Calculated properties

KAgAsCl₆ (C2) by r²SCAN (remark: doubtful: the average over energy may be far from the value at the Fermi level itself, and can even change the other way) -> density of states within about 0.2 eV of the Fermi level 0.581 states/eV per atom